Simulation summary

Task: estimate the r²SCAN+rVV10 result for N2H4 adsorbed on β-Si3N4(0001) with 6.0 NH2 and 6.0 NH per nm² (coverage 0.67 per nm², intact).
Answer: minimum H···N distance of the N–H···N hydrogen bonds donated by the adsorbate 2.26 Å, largest change in nitrogen-nitrogen bond length on adsorption 0.007 Å and largest change in N-H bond length on adsorption 0.005 Å

Q: What does GGA-PBEsol give for the band of the Hf-O stretch of OH bonded to two Hf (mixed with the skeletal bend at Hf bonded to three Br and three O; one mode per cell) at the reacting site after the step O-H* + HfBr4 → O-HfBr3* + HBr on hydroxylated monoclinic HfO2(-111) with terminal and bridging OH densities of 2.3 and 2.3 nm⁻² respectively (computational cell 1.3 nm² in area) (remark: not checked against measurements; the product may have lower forms; less sure, as it couples to atoms that were held)?
A: The integrated IR absorption intensity per cell, polarised along the surface normal is 3.6 km/mol.

Task: estimate the r²SCAN-D4//ωB97X-D3(BJ) result for dissociative ionization of gaseous GeCl(NH2)2 to GeCl(NH2)⁺ + NH2 + 2e⁻ by electron impact (remark: not checked against measurements).
Answer: thermodynamic threshold energy at 0 K 10.84 eV

Task: estimate the PBEsol on r²SCAN geometries result for La migration by the vacancy mechanism in TiSi2 (space group Fddd) (on Si's site, paired with a vacancy of Si, axes a < b < c) (remark: the same calculation in r2SCAN missed its lab check; may not be converged with the cell's size).
Answer: activation energy for diffusion with a frozen-in vacancy concentration 0.26 eV

Task: estimate the RPBE + transition-state theory with a kT/h prefactor result for a regular Si-N bond near the interface of Si2N2O on Si(001) (2.2 Å into the amorphous Si2N2O from interface 1, total charge 0, reaction: Si-N + H2 → Si-H + H-N) (remark: one path at one site in one model; not checked against measurements).
Answer: log10 of the ZPE-corrected forward rate constant in s⁻¹ at 125 °C 0.8, log10 of the ZPE-corrected forward rate constant in s⁻¹ at 400 °C 6.0, log10 of the ZPE-corrected reverse rate constant in s⁻¹ at 125 °C -4.6 and log10 of the ZPE-corrected reverse rate constant in s⁻¹ at 400 °C 2.8

Task: estimate the optB88-vdW//rev-vdW-DF2 result for the reaction CH3C(N)NC* → CH3CN* + CN* on Ir(111) (remark: the same calculation in rev-vdW-DF2 missed its lab check).
Answer: Ea from the adsorbed reactant 0.87 eV

Q: What does ωB97M-V//ωB97X-D3(BJ) give for the gas-phase dissociation TaF5(C2H4) → TaF4(C2H4) + F (remark: not checked against measurements)?
A: The ΔE_diss(0 K) is 5.72 eV.

Q: What does RPBE//rev-vdW-DF2 give for the reaction cod* → cyclo[CCH2CH2CHCHCH2CH2CH]* + H* on Rh(211) (cod: 1,5-cyclooctadiene) (remark: not checked against measurements)?
A: The reaction energy relative to isolated adsorbed species, without coadsorbate interactions is 0.02 eV.

Q: What does DD-PBE0 on HSE06 geometries give for C incorporated on the O sublattice next to C incorporated on the O sublattice in β-gallium oxide (space group No. 12) (charge -1, spin 1/2, on the O site with 3 Ga at a mean 1.87 Å and the O site with 3 Ga at a mean 1.87 Å, about C2h symmetry, nucleus: O with 4 Ga at 1.86 to 2.25 Å, 2.8 Å from the atom with the most spin, mean of 4 alike)?
A: The isotropic hyperfine interaction with the oxygen-17 nucleus is 1.73 MHz, the ¹⁷O anisotropic HFCC A_aniso (A∥ = A_iso + 2A_aniso) is -1.32 MHz, the e²qQ/h for ¹⁷O is 3.23 MHz and the spin density integrated over the atom's Voronoi cell is 0.006 electrons.

Q: What does r²SCAN give for an In atom (bonded to 6 O; 3.85 Å from the defect) at an O vacancy holding two H (charge +2; as one H on metal and a hydroxyl; the missing O was bonded to 2 Ga and 1 Zn; nearest metals Ga at 1.8 Å, Zn at 2.0 Å, Ga at 2.7 Å, Zn at 3.1 Å and Zn at 3.6 Å) in underdense amorphous InGaZnO4 of density 5.24 g/cm³ (remark: not checked against measurements; a learned potential made the glass; without the cell's charged background, about 0.2 eV higher per unit of positive charge; with the core hole its sign may differ)?
A: The initial-state contribution to the In 1s binding energy shift from the average over In atoms in the defect-free film is 0.01 eV and the initial-state ΔBE(In 1s) vs. the same atom without the defect is 0.11 eV.

Task: estimate the PBE0-D3(BJ)/SMD//B3LYP-D4 result for the aqueous cleavage of the Ge-H bond of Ge(GeH3)(OH)2-H (a cluster model of germanium) by water (3 further explicit waters, in pure water, an alternative to the lowest path found, direct path with no adduct) (remark: this method missed its lab check; ωB97M-V's barriers for Ge and SiGe are far above those from measured etch rates).
Answer: effective activation Gibbs energy at 25 °C (maximum rise above the lowest preceding minimum, reactants included) 139.7 kJ/mol

Q: What does ωB97M-V//ωB97X-D3(BJ) give for gaseous C2H5F (name: fluoroethane)?
A: The H 1s contribution to the orbital from which the electron is removed in vertical ionisation is 36 %, the F 2p contribution to the orbital from which the electron is removed in vertical ionisation is 33 %, the C 2p contribution to the orbital from which the electron is removed in vertical ionisation is 29 % and the RMS radius of the orbital vacated by vertical ionization is 1.5 Å.

Task: estimate the ωB97X-D3(BJ) result for the ligand redistribution SnCl4(g) + AlI3(g) → SnCl3I(g) + AlClI2(g).
Answer: Sn-I bond length in the first product (bond formed by the reaction) 2.59 Å, Mayer's bond order for the new tin-iodine bond in the first-listed product 1.11 and Hirshfeld charge q(Sn) in the first product 0.49 e

Task: estimate the RPBE//r²SCAN+rVV10 result for the reaction EtSH → C2H5S* + H* (EtSH = ethanethiol) on bare Ru(0001) surface (1.01 nm² of surface per supercell) (remark: r2SCAN+rVV10 missed its lab check on barriers).
Answer: reaction barrier from the adsorbed state 0.16 eV and TS energy relative to separated reactants -0.54 eV

Task: estimate the r²SCAN+rVV10 result for rearranged F-containing amorphous SiO2 after adsorption of 2.8 HF/nm² (periodic surface cell, 1.45 nm² in area) (remark: a rebuilt layer, which a real surface needn't reach; from a provisional projection; one patch of a glass that a learned potential made).
Answer: arithmetic mean of the H-O ICOHP over added H atoms bonded to 1 O -9.27 eV and mean H-O bond order (ICOBI) for added H bonded to 1 O 0.77

Q: What does r²SCAN with semicore states give for an O atom (bonded to 1 Ga and 2 Zn at 1.85 to 1.94 Å) in amorphous Ga-Zn-O with Ga:Zn = 1:1 (non-defective cell, melt-quench realization 1) (remark: such values missed their lab check; a learned potential made the glass)?
A: The nuclear quadrupole coupling constant C_Q of ¹⁷O is -4.23 MHz.